First-principles data

| crystal | case | functional | remark | Bader charge of that N [e] |
|---|---|---|---|---|
| N on O's site in amorphous InGaZnO4 of low density (4.75 g/cm³) | charge 0, with N bonded to Ga at 1.88 Å, In at 2.19 Å, In at 2.20 Å | DFT-r2SCAN | a learned potential made the glass | -1.14 |